When MnRhAs in Pnma (transition: Curie) is calculated with PBE force theorem, mean field, the TC (MFA, magnetic force theorem) is 717 K.
When Fe7Sn in Im-3m (transition: Curie) is calculated with LDA force theorem, mean field, the TC (MFA, magnetic force theorem) is 1675 K.
We ran PBE force theorem, mean field on Mn4Bi3Sb in P-6m2 (transition: Curie) and found that its TC (MFA, magnetic force theorem) is 674 K.
We ran PBE force theorem, mean field on MnF3 (manganese(III) fluoride) in R-3 (transition: Curie) and found that its TC (MFA, magnetic force theorem) is 334 K.
We ran PBE force theorem, mean field on MnCoRhGe in F-43m (transition: Curie) and found that its TC (MFA, magnetic force theorem) is 1107 K.
We ran PBE force theorem, mean field on Co in P63/mmc (transition: Curie) and found that its TC (MFA, magnetic force theorem) is 1581 K.
We ran LDA force theorem, mean field on Cu3MnO5 in C2221 (transition: Curie) and found that its TC (MFA, magnetic force theorem) is 211 K.
We ran PBE force theorem, mean field on Sr2FeO4 in I4/mmm (transition: Curie) and found that its TC (MFA, magnetic force theorem) is 834 K.
We ran PBE force theorem, mean field on Sr2CrRuO6 in Fm-3m (transition: Curie) and found that its TC (MFA, magnetic force theorem) is 848 K.
When YCo4Ni in P6/mmm (transition: Curie) is calculated with PBE force theorem, mean field, the TC (MFA, magnetic force theorem) is 1169 K.
We ran PBE force theorem, mean field on LuFeCo in Imma (transition: Curie) and found that its TC (MFA, magnetic force theorem) is 1157 K.